{"compound": "orthorhombic SrB2C4", "space_group": "Amm2, no. 38", "method": "r2SCAN meta-GGA", "energy of formation [eV/atom]": -0.3}
{"compound": "trigonal Mn2ThO6", "space_group": "P-31m, no. 162", "method": "r²SCAN+U", "net moment [μB/atom]": 0.0}
{"compound": "trigonal CsCo2Cl5", "space_group": "P31m, no. 157", "method": "r²SCAN+U+rVV10", "largest atomic moment [μB]": 2.54, "magnetisation [T]": 0.00, "lead of parallel spins over the best other order [meV per magnetic atom]": -11}
{"compound": "orthorhombic BaSiOTeSe", "space_group": "P2_12_12_1, no. 19", "method": "HSE06+D3", "volume [Å³/atom]": 25}
{"compound": "monoclinic Li2MgSnSe4", "space_group": "Pc, no. 7", "method": "r²SCAN+rVV10", "volume [Å³/atom]": 25}
{"compound": "tetragonal CsMnF2", "space_group": "P4/mmm, no. 123", "method": "r²SCAN+U", "largest atomic moment [μB]": 4.37, "magnetisation [T]": 0.00, "lead of parallel spins over the best other order [meV per magnetic atom]": -43.1}
{"compound": "tetragonal Ti3W15In2", "space_group": "P4/mmm, no. 123", "method": "r2SCAN meta-GGA", "bulk modulus [GPa]": 221}
{"compound": "tetragonal ThUC4", "space_group": "P4/mmm, no. 123", "method": "r2SCAN meta-GGA", "energy of formation [eV/atom]": -0.3}